compound	symmetry	functional	result
Ti2AlC	R-3m, No. 166	GGA-PBEsol	density of states within about 0.2 eV of the Fermi level 0.362 states/eV per atom; mean Fermi velocity 3.833 10⁵ m/s; Drude plasma energy (mean over directions) 3.565 eV; Drude plasma energy (in the basal plane) 4.122 eV; Drude plasma energy (along c) 2.038 eV; resistivity times mean free path, ρλ (mean over directions) 17.49 10⁻¹⁶ Ω m²
InNiSb	F-43m	rev-vdW-DF2	density of states within about 0.2 eV of the Fermi level 0.390 states/eV per atom; mean Fermi velocity 7.405 10⁵ m/s; Drude plasma energy (mean over directions) 5.286 eV; resistivity times mean free path, ρλ (mean over directions) 13.50 10⁻¹⁶ Ω m²